Calculated properties

A recoiling Ga atom in GaP in F-43m (bonded to 4 P, 144-atom cell at 0 K, kicked along [-1 0.15 0.55], 46° from pointing at a bonded neighbour, on a line that passes 1.1 Å from the P atom 4.4 Å ahead) was studied in r2SCAN molecular dynamics (remark: not checked against measurements; may depend on the cell's size, as an interstitial ended nearer an image of its vacancy; from the kinematics of one head-on collision with a free atom), where its threshold Xe ion energy for any lasting displacement damage equals 28.7 eV and its E_min of electrons to transfer Ed (any surviving defect) equals 540 keV.
A primary knock-on oxygen atom in ZnGaInO4 (layered, Ga/Zn-ordered, axes b < a < c, PKA bonded to 1 Ga and 3 In, 182-atom supercell, 0 K, recoil ~3° off [001], 56° from the closest bond direction, impact parameter 1.7 Å to the O atom 4.5 Å ahead) was studied in r2SCAN molecular dynamics (remark: this method missed its lab check in oxides; may be off, as a trajectory didn't conserve energy well; from the kinematics of one head-on collision with a free atom), where its threshold Xe ion energy for any lasting displacement damage equals 38.7 eV and its E_min of electrons to transfer Ed (any surviving defect) equals 99.7 keV.
A primary knock-on hafnium atom in HfO2 (monoclinic P2_1/c baddeleyite structure with a < b < c and β = 99°, CN = 7 (O), 192-atom cell, 0 K, knock-on direction [-0.6 -0.44 1], 25° off aiming at a bonded neighbour, line of flight 0.9 Å from the O atom 2.0 Å in front) was studied in r2SCAN molecular dynamics (remark: this method missed its lab check in oxides; may be off, as a trajectory didn't conserve energy well; the damage lies in a narrow window, as a stronger kick left none; from the kinematics of one head-on collision with a free atom), where its threshold Xe ion energy for any lasting displacement damage equals 16.8 eV and its E_min of electrons to transfer Ed (any surviving defect) equals 764 keV.
Within r2SCAN molecular dynamics, a primary knock-on gallium atom in GaN in P63mc, no. 186 (wurtzite phase, PKA bonded to 4 N, 192 atoms, T = 0 K, launched ~3° off [11-20] and 33° off the vector to a bonded neighbor, aimed to miss the Ga atom 3.2 Å ahead by 0.2 Å) (remark: not checked against measurements; the pseudopotentials are a few % off in the closest collision; from the kinematics of one head-on collision with a free atom) is found to have a threshold Xe ion energy for any lasting displacement damage of 78.1 eV and an E_min of electrons to transfer Ed (any surviving defect) of 1090 keV.
Within r2SCAN molecular dynamics, a primary knock-on sulfur atom in WS2 (2H phase, PKA bonded to 3 W atoms, 150-atom cell at 0 K, r2SCAN+rVV10 lattice constants, PKA launched ~3° off [10-10] and 65° from the vector to a bonded neighbour, aimed 1.4 Å wide of the W atom 3.7 Å in front) (remark: not checked against measurements; may be off, as a trajectory didn't conserve energy well; from the kinematics of one head-on collision with a free atom) is found to have a threshold Xe ion energy for any lasting displacement damage of 37.6 eV and an E_min of electrons to transfer Ed (any surviving defect) of 273 keV.